First-principles data

Ti2RhN [R-3m], C substituting for N, 1 in 7 | PBEsol | energy of substitution 1.94 eV
CaFePN (100) [P4/nmm], 7.3 Å thick layer | v2-sregTM | electronic density of states near the Fermi level (within about 0.2 eV) 0.289 states/eV per atom | spin polarisation in the vicinity of the Fermi level 22.19 % | maximum local spin moment 1.463 μB
MgTiCuIn [P4mm] | PET-OMat-S (machine-learned potential) | bulk elastic modulus 76 GPa
Cs2SnBrI3 [Immm] | HSE06 | cell parameter a 5.874 Å | b-axis lattice constant 6.222 Å | lattice constant c 19.47 Å | mass density 3.944 g cm⁻³ | average nearest-neighbour interatomic distance 3.294 Å | smallest interatomic separation 2.937 Å
RbNaCdO2, (001)-oriented film, ≈7-Å-thick layer with the outermost Rb substituted by Tl, indices in the ordered crystal's lattice basis | HSE06 | calculated Eg 2.85 eV
HfRhP [P31m], V_P⁰ defect (next to 6 Hf and 3 Rh), 27-atom supercell, elemental reference states | r2SCAN | formation energy E_f 4.19 eV
IrRh6Zn [P4/mmm] | LDA | electronic density of states near the Fermi level (within about 0.4 eV) 1.090 states/eV per atom
V2S [P4/nmm], 2D sheet, 3 monolayers | vdW-DF2 | calculated Eg 0.00 eV